{"formula": "rhombohedral Y2In2GaN5", "sg": "R-3m, No. 166", "case": "(10-10) in-plane biaxial strain of -1.5%", "xc": "PBEsol", "lowest zone-centre optic mode frequency (negative when imaginary) [cm-1]": 50.43}
{"formula": "Mg3Si2", "sg": "P4/mbm", "xc": "PBEsol", "lowest zone-centre optic mode frequency (negative when imaginary) [cm-1]": 138.6, "phonon-limited basal-plane resistivity at 300 K [uOhm cm]": 15.91, "phonon-limited resistivity along the c axis at 300 K [uOhm cm]": 7.143, "λ": 0.333, "electron mean free path λ (300 K) [nm]": 13.73}